Computed values

When the neutral Ge vacancy in beta-Ge3N4 (42-atom cell) is calculated with GGA-PBEsol, the calculated largest eigenvalue gap in the neighborhood of the Fermi level is 1.133 eV and the calculated ε(lowest unoccupied) − ε(highest occupied) is 0.072 eV. We ran DFT-LDA on B2 MgAu (space group Pm-3m) and found that its mean density of states in a window of roughly ±0.4 eV centred on EF is 0.270 states/eV per atom. When Nb2ZrHfO8 (space group Pm, No. 6) is calculated with r²SCAN (remark: doubtful: it includes the strain energy of another functional's geometry), the heat of formation is -3.14 eV/atom. We ran GGA-PBE on the Mo2W5 (001) surface (space group C2/m, No. 12) (10.5 Å film) and found that its mean density of states in a window of roughly ±0.2 eV centred on EF is 0.799 states/eV per atom.